Computed values

hexagonal La$_2$O$_3$ [P-3m1], $\mathrm{Ge_{La}}$, charge -2, spin 1/2, about C1 symmetry, nucleus: La with 7 O at 2.34 to 2.81 Å, 3.89 Å from the atom with the most spin by DFT-HSE06 (remark: this charge is never the stable one; the isotropic part lacks core polarization) → principal ¹³⁹La hyperfine value (smallest in size) 12.8 MHz, principal ¹³⁹La hyperfine value (middle in size) 13.2 MHz, principal ¹³⁹La hyperfine value (largest in size) 18.3 MHz